Computed values

Task: estimate the r²SCAN result for Pd substituting for Au in AuCu in Pmma (1 in 16).
Answer: density of states within about 0.4 eV of the Fermi level 0.271 states/eV per atom

Q: What does rev-vdW-DF2 give for a neutral tungsten vacancy defect (site 1 of 4) in W4TaS9Te in R3m, #160 (calculated in a cell of 45 atoms)?
A: The density of states within about 0.4 eV of the Fermi level is 0.187 states/eV per atom.